Calculated properties

1. NbN on 1.8 nm HfO2 and 1 nm SiO2, cap plane with 1 La, oxygen plane with 3 N, second plane with 2 vacant: PBEsol work of separation 6.51 J/m2
2. Cs2Te (Pnma): r2SCAN+rVV10 mass per unit volume 4.49 g cm⁻³, decomposition energy ΔE_d (compound minus competing phases) -163 meV atom⁻¹, cohesion energy 2.61 eV per atom [experiment: density = 4.3 g/cm³ (pycnometric)]
3. Ba2La5Cu12 (0001) surface (#191): r²SCAN γ_surf 0.24 J/m2
4. BOF (#31): r2SCAN+D4 average volume per atom 8.7 Å^3/atom
5. NaLuO2 (#12): PBEsol donor level depth E_C − E_D (hydrogenic model) 23.39 meV, donor Bohr radius 17.6 angstrom, total (electronic + ionic) dielectric constant ε_0 for screening of a point charge 17.3
6. AlIn3Sb4 at +1.6% strain: golden rule with model ε(q) on k·p from HSE with spin-orbit coupling, exact exchange interpolated by composition log10 of the direct electron Auger coefficient C_n -28.86 cm⁶/s
7. HfSeS (P2/m), (001) surface: r2SCAN+rVV10 γ_surf 0.36 J/m2
8. LaRuSi (001) surface (#129): r2SCAN+rVV10 γ_surf 0.58 J/m2
9. CaSiN2 (#19): PBEsol ΔH_f -1.36 eV per atom
10. LaPtSi (#109): r²SCAN net magnetic moment μ 0.00 μB per atom
11. Mg10Pd9Au2 (001) surface (#107): r²SCAN γ_surf 1.22 J/m2
12. 6 nm layer of Ga23In13N36:Ba: HSE06 with charge correction, with the valence edge from PBE+U shifted to HSE06 level position in the gap, E_t − E_VBM 1.032 eV
13. ZrGa2 (001) surface (#129): r²SCAN vacuum work function 4.03 eV
14. LiMgPdSb (#216): r2SCAN+rVV10 mass per unit volume 6.33 g cm⁻³, decomposition energy ΔE_d (compound minus competing phases) 82 meV atom⁻¹, cohesion energy 3.27 eV per atom, DOS at the Fermi level 0.09 per eV per atom
15. beta-WB (010) surface: r²SCAN vacuum work function 4.56 eV
16. AlSb–AlAs mixed crystal with 11% AlAs and Mg impurities at a density of 10^18.5 cm⁻³ (growth conditions: 900 °C, anion share 0.7): HSE (33% exact exchange) defect energies in mass action log10 hole carrier concentration (cm-3) 18.40, solute supersaturation Δμ -0.428 eV
17. PbO2 (#164): r2SCAN+rVV10 net magnetic moment μ 0.00 μB per atom
18. KBePS4 (#82): r2SCAN+rVV10 net magnetic moment μ 0.00 μB per atom
19. C11b WSi2 (001) surface: r²SCAN γ_surf 2.68 J/m2
20. Si, doped with 10^19.15 cm⁻³ Ga, grown at 960 °C with 10^−3.5 bar of hydrogen, annealed at 400 °C: r2SCAN log10 hole carrier concentration (cm-3) 19.15, base-10 logarithm of the equilibrium solubility in cm⁻³ 20.19, solute supersaturation Δμ -0.405 eV
21. SrLa3Ga4Al2 (#38): r²SCAN mass per unit volume 5.23 g cm⁻³, cohesion energy 3.82 eV per atom
22. hBN with C on B(0,0) B(1,-1) B(2,0) N(-1,-1) N(0,0) N(1,-1) and O on N(-1,-2) and Be on B(0,-1) at (−1, −1)% strain: r2SCAN Berry phase and orbital centroids permanent dipole difference of the optical transition 26.2 D
23. spinel MgSc2Se4: r2SCAN+rVV10 net magnetic moment μ 0.00 μB per atom
24. ThPtAlGe2 (#107): r2SCAN+rVV10 ΔH_f -0.74 eV per atom